Simulation summary

orthorhombic C$_5$H$_3$Br$_2$N (No. 62) / HSE06 / calculated E$_g$^dir: 4.64 eV / calculated band-gap energy (incl. SOC): 4.52 eV